Simulation summary

orthorhombic Ga3AuSc4 in Pmm2
functional: r2SCAN
lattice constant a: 3.626 Å
lattice constant b: 4.154 Å
lattice constant c: 10.49 Å

monoclinic Al5Ga3As8 in Pm, Si replacing Al (site 2 of 5), 1 out of 10
functional: r2SCAN
lattice constant a: 8.004 Å
lattice constant b: 4.057 Å
lattice constant c: 11.24 Å
mean distance from the doped site to its 4 nearest neighbours: 2.417 Å
change in volume per atom: -0.116 %

hexagonal AuCr4GeC2 in P-6m2
functional: r2SCAN
lattice constant a: 2.898 Å
lattice constant c: 12.46 Å

hexagonal CuSrAs in P-6m2
functional: r2SCAN
lattice constant a: 4.208 Å
lattice constant c: 4.389 Å
density: 5.576 g/cm³
mean distance to the nearest neighbour: 2.711 Å
shortest distance between two atoms: 2.430 Å

Cd2Cu9Ca, (100) thin film, thickness ≈ 8 Å
functional: PBEsol
lattice constant a: 4.996 Å
lattice constant b: 8.252 Å
mean distance to the nearest neighbour: 2.515 Å
height between the outermost atoms: 6.979 Å

Ta3Mo3S5NSe6, sheet, far pair
functional: r2SCAN
lattice constant a: 11.48 Å
lattice constant b: 19.91 Å
height between the outermost atoms: 3.485 Å
shortest distance between the two N atoms: 6.610 Å

monoclinic BiYNa2Te4 in P2/m, Mg replacing Bi, 1 out of 4
functional: r2SCAN
lattice constant a: 7.733 Å
lattice constant b: 4.363 Å
lattice constant c: 7.958 Å
mean distance from the doped site to its 6 nearest neighbours: 3.027 Å
change in volume per atom: -1.575 %

CsAuC2 in C2/m
functional: r2SCAN
lattice constant a: 6.771 Å
lattice constant b: 6.772 Å
lattice constant c: 5.193 Å
density: 4.936 g/cm³
mean distance to the nearest neighbour: 1.975 Å
mean distance from Cs to its 8 nearest neighbours: 3.442 Å

rhombohedral VCu3S3Se in R3m
functional: r2SCAN
lattice constant a: 7.748 Å
lattice constant c: 9.221 Å

InGaAl3Sb5 in Cm
functional: r2SCAN
lattice constant a: 22.96 Å
lattice constant b: 4.417 Å
lattice constant c: 6.236 Å
β of the conventional cell: 105.7 °

tetragonal cesium silver indium chloride (Cs2AgInCl6) in I4/mmm
functional: r2SCAN
lattice constant a: 7.437 Å
lattice constant c: 10.51 Å

ScPS4 in P-1
functional: HSE06+D3
lattice constant a: 6.204 Å
lattice constant b: 6.468 Å
lattice constant c: 6.821 Å
density: 2.512 g/cm³
mean distance to the nearest neighbour: 2.110 Å
mean distance from P to its 4 nearest neighbours: 2.031 Å

tetragonal AlSc2Si2 in P4/mbm
functional: r2SCAN
lattice constant a: 6.574 Å
lattice constant c: 4.010 Å

orthorhombic AlIn3Sb4 in Amm2
functional: r2SCAN
lattice constant a: 4.575 Å
lattice constant b: 9.142 Å
lattice constant c: 12.88 Å
density: 5.291 g/cm³
mean distance to the nearest neighbour: 2.757 Å
mean distance from Sb to its 4 nearest neighbours: 2.798 Å

MgZn4S3Se2 in I-4m2
functional: HSE06
lattice constant a: 5.565 Å
lattice constant b: 5.565 Å
lattice constant c: 28.04 Å
density: 4.130 g/cm³
mean distance to the nearest neighbour: 2.401 Å
mean distance from Zn to its 4 nearest neighbours: 2.388 Å

orthorhombic Ti3HfO8 in Immm, S replacing O (site 2 of 3), 1 out of 32
functional: r2SCAN
lattice constant a: 6.069 Å
lattice constant b: 6.527 Å
lattice constant c: 6.888 Å
mean distance from the doped site to its 3 nearest neighbours: 2.344 Å
change in volume per atom: 3.934 %